At the r2SCAN on HSE06 geometries level, a Ga–C defect pair (Ga_{Al}–C_{N}) in wurtzite AlN (P6₃mc) (charge 0, spin 1/2, about C1 symmetry, nucleus: N with 4 Al at 1.89 to 1.91 Å, 3.02 Å from the atom with the most spin) shows a quadrupole coupling eQVzz/h of ¹⁴N of -0.16 MHz and a net spin on the atom (in its Voronoi cell) of 0.042 electrons.